Computed values

Compound & Space group & System & Theory & Remark & Result \\
\hline
orthorhombic Zr-Ta compound ZrTa(010) surface & Cmmm, No. 65 & t$_{film}$ = 7.2 Å & PBE & - & work function 4.3 eV \\
Cu4Bi3SbS8 & Pm & - & PBEsol & - & cell volume per atom 21 Å3/atom \\
L12 MgAg$_{3}$(111) surface & - & t$_{film}$ = 4.7 Å & WC & doubtful: it includes the strain energy of another functional's geometry & surface energy σ 0.9 J m⁻² \\
rhombohedral Al$_{8}$P$_{4}$Sb$_{3}$As & R3m, No. 160 & - & PBEsol & - & CBM effective mass 0.33 m0 \\
tetragonal LiFeP (lithium iron phosphide) & P4/nmm, No. 129 & P-site S, 1 out of 8 & PBE & - & lattice parameter along the a axis 3.703 Å; cell length c 5.859 Å; mean dopant-site bond length (CN = 4) 2.194 Å; volume change per atom -0.377 % \\
Ta2W2Mo & I4mm & (110) surface, 9.1 Å film & PBE & - & surface energy σ 2.9 J m⁻² \\
Li3LaCSe & Cm & As substituting for Se, 1 in 4 & vdW-DF-cx & - & calculated widest band gap in the vicinity of the Fermi level 1.518 eV; calculated HOMO-LUMO gap 0.000 eV \\
CdCl2-type NiCl$_{2}$ & - & two-dimensional structure, 3 layers thick & LDA & - & E$_{vac}$ − E$_{CBM}$ 5.7 eV \\
rhombohedral Bi$_{2}$Te$_{3}$ (bismuth telluride) & R$\bar{3}$m, No. 166 & two-dimensional structure, number of layers: 1 & PBE+D3(BJ) & - & nearest-neighbor distance averaged over all atoms 3.094 Å; vertical distance between the top and bottom atoms 7.581 Å; lattice parameter along the a axis 4.351 Å \\
tetragonal Ti-Ni-Cu-Zn compound TiNiCuZn & P4mm, No. 99 & - & PBE & - & lattice parameter along the a axis 3.050 Å; cell length c 5.811 Å \\
monoclinic AlInB$_{4}$N$_{6}$ & Cm, No. 8 & - & PBE & doubtful: the cell and its end members may not have kept one structure & AlB$_{2}$N$_{3}$–InB$_{2}$N$_{3}$ mixing energy (Cm endmembers as reference) 17.05 meV atom⁻¹ \\
tetragonal Fe-Co-Pd compound Fe$_{2}$CoPd(110) surface & P4/mmm, No. 123 & t$_{film}$ = 7.6 Å & revPBE & doubtful & spin polarization near the Fermi level -54.96 % \\